First-principles data

Compound & Space group & System & Theory & Density of states within about 0.2 eV of the Fermi level [states/eV per atom] \\
\hline
TiIrAl2 & I-4m2, tetragonal & (100) surface plane, 5.8 Å thin film & PBEsol & 0.672 \\